DFT results

Calculations on Na migration by the vacancy mechanism in wurtzite ZnO [P63mc] (path: the lowest for long-range travel within one plane, on Zn's site, paired with a vacancy of Zn, charge -3) with r²SCAN (remark: the pair may not be bound; a rival form or path lies close; not checked against measurements) yield a migration barrier at a hydrostatic volume change of -1.5% of 1.103 eV, a migration barrier at a hydrostatic volume change of +1.5% of 1.230 eV, a migration barrier at -2% biaxial strain in the (001) plane of 1.034 eV, a migration barrier at +2% biaxial strain in the (001) plane of 1.315 eV, a migration barrier at -1% strain under uniaxial stress along [100] in the most favourable orientation of 1.091 eV and a migration barrier at +1% strain under uniaxial stress along [100] in the most favourable orientation of 1.132 eV.